Compound & Symmetry & System & Theory & Remark & Result \\
\hline
TiSiO$_4$ & #65 & -2.25% biaxial strain in the (010) plane & PET-OMat-S (machine-learned potential) & - & lowest zone-center optical phonon frequency (negative if imaginary) 136.9 cm^-1 \\
TaWS$_2$Se$_2$ & #156 & -4.5% biaxial strain in the (0001) plane, other dimensions held & PBE+D3(BJ) & - & average nearest-neighbor distance ⟨d$_{NN}$⟩ 2.451 Å; distance from sulfur to the closest atom in its first coordination shell 2.394 Å; maximum first-shell bond length around sulfur 2.422 Å \\
GeSiO4 & Cmmm & - & AM05 & doubtful: it includes the strain energy of another functional's geometry & ΔH$_f$ -2.1 eV/atom \\
PtNiSi$_2$ & #26 & +4.5% shear strain between [100] and [010] & DFT (PBE) & - & near-Fermi-level density of states (DOS, window half-width ≈ 0.2 eV) 0.247 states/eV per atom \\